Calculated properties

- Y3ScCu4 [Im-3m, No. 229], -1.5% biaxial strain in the (001) plane: DFT-r2SCAN density of states N(E) averaged over approximately EF ± 0.2 eV 0.587 states/eV per atom, E_strain 3.141 meV/atom, mean in-plane stress (negative in compression) -1.732 GPa